Q: What does r2SCAN on HSE06 geometries give for an interstitial vanadium atom in zinc-blende Si₀.₅Ge₀.₅ in F-43m (an ordered alloy, charge +1, spin 2, about Td symmetry, nucleus: Ge with 4 Si at 2.40 Å, 6.21 Å from the atom with the most spin, mean of 24 alike) (remark: the ground state is unsure; a mean over unlike nuclei or directions; the isotropic part lacks core polarization)?
A: The ⁷³Ge Fermi contact hyperfine interaction is -0.73 MHz and the ⁷³Ge dipolar hyperfine constant T (A∥ = a_iso + 2T) is -0.05 MHz.

Q: What does r2SCAN on HSE06 geometries give for an antimony-vacancy complex (V_Ge–Sb_Ge) in diamond-cubic Ge in Fd-3m (at the measured lattice, charge 0, spin 1/2, about Cs symmetry, nucleus: Ge with 4 Ge at 2.45 to 2.49 Å, 5.98 Å from the atom with the most spin, mean of 2 alike) (remark: the isotropic part lacks core polarization)?
A: The ⁷³Ge Fermi contact hyperfine interaction is -14.0 MHz and the ⁷³Ge dipolar hyperfine constant T (A∥ = a_iso + 2T) is -1.01 MHz.

Task: estimate the DD-PBE0 on HSE06 geometries result for a vacancy of Ge next to a vacancy of O in alpha-quartz GeO2 in P3121 (charge +1, spin 1/2, about C1 symmetry, nucleus: Ge with 4 O at 1.74 to 1.75 Å, 4.42 Å from the atom with the most spin) (remark: the isotropic part lacks core polarization).
Answer: ⁷³Ge Fermi contact hyperfine interaction 0.83 MHz and ⁷³Ge dipolar hyperfine constant T (A∥ = a_iso + 2T) -0.02 MHz